First-principles data

LAK on r2SCAN geometries gives a Zn atom (neighbours O at 1.93, 2.02, 2.04 and 2.25 Å; H at 1.82 Å; nearest metal In at 2.80 Å; 1.82 Å from the defect) at an O vacancy with one H 2.2 Å away (charge -1; as H on metal; the missing O was bonded to 1 In, 1 Ga and 2 Zn; the metals nearest to the vacant site are Ga at 1.7 Å, Zn at 1.8 Å, Zn at 2.3 Å, In at 2.4 Å and Zn at 2.9 Å) in amorphous InGaZnO4 quenched at 3 K/ps (remark: such values missed their lab check; a learned potential made the glass; metals trap two of the electrons, and in HSE06 such forms are almost never as stable as charge +1) a C_Q (e²qQ/h) of ⁶⁷Zn of -18.9 MHz and an electric field gradient asymmetry parameter of 0.20. rev-vdW-DF2 gives the band of the wag of GeH2 bonded to Ge (mixed with the wag of H bonded to Ge and Si; the higher in wavenumber of 2 such; one mode per cell) at the reacting site after the step Ge2H6(g) → Ge2H5* + H* (at the two atoms of one dimer (bare Ge and bare Ge)) on pristine Si(001)(2×1) (2.4 nm² cell) (remark: not checked against measurements; the product may have lower forms) an infrared band strength per cell for out-of-plane polarisation of 19 km/mol. LAK on r2SCAN geometries gives a Ga atom (bonded to 4 O at 1.76 to 1.91 Å) in amorphous Ga2O3 (defect-free, quenched sample 5) (remark: such values missed their lab check; a learned potential made the glass) a quadrupole interaction constant C_Q of the ⁷¹Ga nucleus of -24.6 MHz. r2SCAN meta-GGA gives a pair made of P on the In site and N replacing P in cubic indium monophosphide (space group F-43m) (charge 0, C3v symmetry, local vibrational mode: the 6th highest of 7 found about its light atoms, in a phonon gap) (remark: further local modes may be missing) a fraction of the mode's kinetic energy localized on the defect's N atom of 0.33, a highest single-atom kinetic energy fraction of the mode among 3 In neighbors at 2.10 Å from the defect N atom of 0.15, a KE(In)/KE(mode) for In at 2.10 Å from defect N (2nd highest ratio of 3 such atoms) of 0.15, a proportion of the vibrational mode's kinetic energy carried by an In neighbour 2.10 Å away from the N of the defect (3rd greatest share of 3 such neighbours) of 0.15, a fraction of the mode's kinetic energy localized on the defect's P atom of 0.06 and a vibration angle of the defect's N atom from a ⟨111⟩ direction of 0 °. G0W0@ωB97X-D3(BJ)//ωB97X-D3(BJ) predicts that gaseous SeH(OSiMe3) (name: hydrido(trimethylsiloxo)selenium) has a binding energy of occupied level 1, counted from the highest, with levels of like energy grouped of 8.9 eV, a binding energy of occupied level 2, counted from the highest, with levels of like energy grouped of 10.5 eV, a binding energy of occupied level 3, counted from the highest, with levels of like energy grouped of 10.9 eV, a binding energy of occupied level 4, counted from the highest, with levels of like energy grouped of 11.8 eV, a binding energy of occupied level 5, counted from the highest, with levels of like energy grouped of 13.0 eV and a binding energy of occupied level 6, counted from the highest, with levels of like energy grouped of 13.3 eV. rev-vdW-DF2//r2SCAN+rVV10 gives the etch step *NH2 + *NH → *N + NH3(g) (NH3 forming from NH2 and a neighbouring NH; once the site has reacted with 3 HBr) on clean β-Si3N4(0001) surface (1.50 nm² cell) (remark: not checked against measurements; the surface is metastable, as it has a lower form) an E_des of the gaseous product of 1.83 eV. r2SCAN meta-GGA predicts that H_i in a-In-Sn-Zn-O (In:Sn:Zn = 3:1:2) (145-atom sample no. 2, Fermi level at the conduction band minimum, against ½H2) (remark: a learned potential made the glass; not checked against measurements) has a formation energy E^f[X^q] of the lowest-energy site, q = +1 of -1.49 eV and a lowest formation energy over sites at charge -1, considering only hydride configurations at -1 of 1.12 eV. r2SCAN+rVV10+SOC gives Si on Se's site in free-standing monolayer 1T-SnSe2 (remark: one charge is never the lowest in HSE06 (negative U); such values missed their lab check) an ε(−/2−) − E_v of 1.77 eV, an E_c − ε(−/2−) of -0.70 eV and an ε(-1/-2) vs. vacuum of -4.52 eV. transition-state theory on RPBE//r2SCAN+rVV10 gives the reaction SiF4(g) → SiF3* + F* (dissociative adsorption; the two halves go to the two atoms of one dimer) at whichever two nearby dimer atoms give the lowest path (bare Ge and bare Ge) on bare Ge(001)-2×1 surface (2.56 nm² cell) (remark: r2SCAN+rVV10 missed its lab check on barriers) a common logarithm of the barrier-crossing frequency per free site, in s⁻¹, from the gas at 1 Torr and 300 °C of -7.2, a common logarithm of the barrier-crossing frequency per free site, in s⁻¹, from the gas at 1 Torr and 400 °C of -5.9 and a common logarithm of the barrier-crossing frequency per free site, in s⁻¹, from the gas at 1 Torr and 500 °C of -4.8. rev-vdW-DF2 gives the band of the symmetric C-H stretch of CH3 bonded to N (the higher in wavenumber of 2 such; 2 modes per cell) at the reacting site after the step SiMe2(NMe2)2 → SiMe2(NMe2)* + NMe2* on m-HfO2(-111) surface without adsorbates (1.3 nm² cell) (remark: the product may have lower forms) an average length of the stretching bonds of 1.105 Å. DFT (PBEsol) gives interstitial Pt (Pt(i)) diffusion in bixbyite yttrium sesquioxide (path: the lowest for long-range travel, charge +2) (remark: a rival form or path lies close; not checked against measurements) a minimum eigenvalue of ΔP_ij = P_ij(saddle) − ⟨P_ij(ground state)⟩, averaged over orientations, P being the elastic dipole tensor (positive for expansion) of -15.0 eV, an intermediate principal component of the activation elastic dipole, saddle point minus orientation-averaged ground state (positive if it expands the crystal) of -3.0 eV and a ΔP_max, largest principal elastic dipole of the transition state after subtracting the orientation-averaged ground-state dipole (positive for dilatation of the crystal) of 7.8 eV. r2SCAN meta-GGA gives a pair made of Ta replacing Zr and Mg replacing Zr in baddeleyite (zirconium(IV) oxide) (charge -1) (remark: such values missed their lab check) an O 1s binding energy shift relative to defect-free bulk in the initial-state approximation (single atom 1.1 Å from the defect centre) of -0.27 eV, an O 1s binding energy shift relative to defect-free bulk in the initial-state approximation (single atom 1.5 Å from the defect centre) of -0.29 eV, an O 1s binding energy shift relative to defect-free bulk in the initial-state approximation (single atom 2.5 Å from the defect centre) of 0.35 eV, an O 1s binding energy shift relative to defect-free bulk in the initial-state approximation (single atom 2.6 Å from the defect centre) of -0.57 eV, an O 1s binding energy shift relative to defect-free bulk in the initial-state approximation (single atom 2.8 Å from the defect centre) of -0.13 eV and an O 1s binding energy shift relative to defect-free bulk in the initial-state approximation (single atom 2.9 Å from the defect centre) of -0.64 eV.